## Ni$_3$GaTe$_2$ [P6$_3$/mmc, no. 194], 2D slab, 4-layer
HSE06+D3(BJ) results
computed band gap: 0.00 eV

## HfTi2Ru4Al [Pmmm]
GGA-PBEsol results
computed band gap: 0.00 eV

## Sc$_6$PtSe$_2$ [P-62m, no. 189], (10-10) face, thickness t = 12.9 Å
r²SCAN results
computed band gap: 0.00 eV

## V$_4$N$_2$PAs [P-6m2, no. 187], (11-20) face, thickness t = 7.5 Å
HSE results
computed band gap: 0.00 eV

## LuNiAl2 [Cmcm], (001) surface, 6.8 Å film
PBEsol+DMFT results
computed band gap: 0.00 eV

## TiPSe, (001) film, about 12 Å thick (on the ordered crystal's own axes), with Te for the outermost Se
HSE results
computed band gap: 0.00 eV

## Sc$_3$HfPd$_4$ [R-3m, no. 166], (11-20) face, thickness t = 4.6 Å
mTASK results
computed band gap: 0.00 eV

## Ga3AlBAs5 [Cm]
WC results
computed band gap: 0.56 eV

## Ta$_5$W [Cmmm, no. 65], (010) face, thickness t = 13.8 Å
HSE results
computed band gap: 0.00 eV

## Zr$_3$TiTa$_6$Si$_8$ [P1, no. 1]
HSE results
computed band gap: 0.00 eV

## V$_9$Se$_8$ [P1, no. 1]
GGA-PBEsol results
computed band gap: 0.00 eV

## V4N3, (100) film, about 8 Å thick, with Nb for the outermost V
HISS results
computed band gap: 0.00 eV